First-principles data

* KTlO (space group C2/m), (010) surface, 5.4 Å film: r²SCAN electron affinity 2.3 eV
* Sr2Fe3O3S2 (space group No. 55), neutral missing O atom (6-fold site), cell size N_atoms = 40: GGA-PBEsol mean outward shift of the defect site's first shell of neighbours 0.081 Å, largest shift of a host atom 0.117 Å
* Mg2SiO4 (space group Fd-3m), Mo substituting for Mg, 1 in 16: PBEsol+U net spin moment of the cell 1.999 μB, largest spin moment on one atom 1.757 μB
* EuCuGa3 (space group No. 107): r²SCAN (remark: not the ground state) magnetic moment 1.4 μB/atom
* YNi4ZnSn2 (space group R-3m): GGA-PBEsol elastic constant C33 132.1 GPa, elastic constant C44 44.23 GPa, Poisson's ratio (Hill average) 0.346, longitudinal speed of sound in a polycrystal 4.571 km/s, transverse speed of sound in a polycrystal 2.220 km/s, elastic Debye temperature 297.9 K
* Pb2SeTe (space group No. 12), (010) slab, film 4.4 angstroms in thickness: HSE mean distance to the nearest neighbour 2.879 Å, distance between the film's outermost nuclei 2.240 Å, shortest distance between two atoms 2.827 Å
* niobium tetratelluride (space group No. 124): HSE formation energy -0.4 eV/atom
* LiHTe (space group No. 26), (110) slab, film 3.7 angstroms in thickness: GGA-PBEsol distance between the film's outermost nuclei 3.151 Å, shortest distance between two atoms 1.676 Å
* Al3Ga2N3As2 (space group No. 5): GGA-PBEsol (remark: doubtful) static dielectric constant 14
* In2SnGeTe4 (space group No. 10), neutral missing Ge atom, 32 atoms per supercell, pure elements as reference: HSE (remark: doubtful: it includes the strain energy of another functional's geometry) formation energy -0.2 eV
* Ti2Mo2Rh (space group No. 139), (110) slab, film 4.4 angstroms in thickness: HSE calculated band gap 0.0 eV
* Ca3Mg4Ge4 (space group C2/m): r²SCAN density of states within about 0.4 eV of the Fermi level 0.125 states/eV per atom